Calculated properties

C4H6O2 (space group Fdd2), at 2 GPa by optPBE-vdW (remark: doubtful) → harmonic average of the effective mass of holes over crystal directions 4.044 m₀
CaO (space group P63/mmc, no. 194) by r2SCAN+SOC → harmonic average of the effective mass of holes over crystal directions 0.858 m₀